Calculated properties

GeSi2 (C2/c)
functional: DFT (PBE)
smallest separation between two non-hydrogen atoms: 2.356 Å

Li2Zn (R3m), (11-20) surface, 10.0 Å film
functional: DFT (PBEsol)
remark: doubtful: it includes the strain energy of another functional's geometry
surface energy γ: 0.44 J m⁻²

ScAuGe (P63mc), neutral Vac(Ge) center, 36-atom supercell
functional: DFT (PBE)
remark: doubtful
mean density of states in a window of roughly ±0.4 eV centred on EF: 0.350 states/eV per atom

SnGeSeTe (Pm), neutral Vac(Se) center (next to 3 Ge), 32-atom supercell
functional: r2SCAN+rVV10
avg. 1NN radial relaxation around the defect (+ outward, − inward): -0.099 Å
largest atomic shift in the host crystal: 0.862 Å

chromium(III) nitride (I4/mmm), neutral Vac(Cr) center, 32-atom supercell
functional: LAK
total spin magnetic moment of the cell: 3.136 μ_B
largest single-site spin moment (m_max): 2.606 μ_B

In2GaAs2Sb (P3m1)
functional: DFT (PBEsol)
cell length a: 4.306 Å
lattice parameter c: 10.62 Å
calculated density: 5.557 g/cm3
mean nearest-neighbor separation: 2.613 Å
minimum atomic pair distance r_min: 2.581 Å

FeCoNi2B2 (Fmm2), (110) slab, 5.4 Å thick
functional: DFT-LDA
electron work function: 4.65 eV

In9Al2GaN12 (P31m)
functional: DFT-LDA
formation energy from the elements: -0.44 eV atom⁻¹

Ag2In5 (C2/m), (100) slab, 10.0 Å thick
functional: r2SCAN meta-GGA
remark: doubtful: the cells may differ in a second way, such as a distortion that only some of them made, so their differences needn't come from the stated change
electron work function: 3.93 eV

ordered HfTe0.5Se1.5 (P-3m1), isolated sheet, number of layers: 2
functional: DFT-LDA
remark: doubtful
mean density of states in a window of roughly ±0.2 eV centred on EF: 0.100 states/eV per atom

titanium monosilicide (Cmmm), (010) slab, 8.4 Å thick
functional: DFT (PBE)
mean nearest-neighbor separation: 2.641 Å
separation of the film's two opposite outermost atomic planes: 6.284 Å
minimum atomic pair distance r_min: 2.640 Å

GeYSbTe4, sheet
functional: DFT (PBE)
computed ε(lowest unoccupied) − ε(highest occupied): 0.000 eV

C (Fd-3m), Si substituting for C, 1 in 54
functional: SevenNet-l3i5 (machine-learned potential)
ΔE_sub: 4.98 eV

Ga3As2Bi (I-4m2), (100) slab, 6.3 Å thick
functional: DFT (PBE)
computed Eg: 0.00 eV

BiSbSTe2 (R3m), sheet, 1 layer
functional: DFT-LDA
remark: doubtful: it includes the strain energy of another functional's geometry
formation energy from the elements: -0.20 eV atom⁻¹

Pb3S2Se (Immm), (001) slab, 12.7 Å thick
functional: DFT (PBEsol)
valence band maximum below the vacuum level: 4.53 eV